First-principles data

Crystal & System & Functional & Remark & avg. Bader partial charge, added Br on 1 Ti [e] & Average Br-Ti distance for added Br with 1 bonded Ti neighbors [Å] \\
\hline
initially bare anatase TiO2(001), after adsorbing 1.6 HBr per nm² & 1.28 nm² cell & r2SCAN+rVV10 & a rebuilt layer, which a real surface needn't reach; the starting surface has a lower form & -0.57 & 2.466 \\